First-principles data

## Mg3FeInN4 (P2_1/c, No. 14)
r²SCAN results
crystal density: 4.56 g cm⁻³
formation energy ΔE_cp relative to the most competing phases: 23 meV/atom
E_coh: 4.04 eV/atom

## Nb5Fe4Pd (C2/m)
PBEsol results
crystal density: 9.24 g cm⁻³
formation energy ΔE_cp relative to the most competing phases: 59 meV/atom
electronic DOS g(E_F): 1.11 per eV per atom

## La3Fe2Si4 (Amm2, No. 38)
r²SCAN results
crystal density: 5.67 g cm⁻³
E_coh: 5.00 eV/atom
electronic DOS g(E_F): 0.644 per eV per atom

## CaLa3Mg5 (P-3m1, No. 164)
r²SCAN results
crystal density: 3.51 g cm⁻³
formation energy ΔE_cp relative to the most competing phases: 13 meV/atom
E_coh: 2.61 eV/atom
electronic DOS g(E_F): 0.85 per eV per atom

## Rh2WO6 (P42/mnm)
r2SCAN+U results
crystal density: 8.30 g cm⁻³
formation energy ΔE_cp relative to the most competing phases: -3 meV/atom

## TiVO4 (Cm, No. 8)
HSE06 results
crystal density: 4.04 g cm⁻³

## V2MoO7 (P2_1, No. 4)
r2SCAN+U+rVV10 results
crystal density: 4.90 g cm⁻³
formation energy ΔE_cp relative to the most competing phases: 18 meV/atom

## BaSr3Si2 (Pmn21)
r2SCAN+rVV10 results
crystal density: 3.69 g cm⁻³
formation energy ΔE_cp relative to the most competing phases: 3 meV/atom
E_coh: 3.43 eV/atom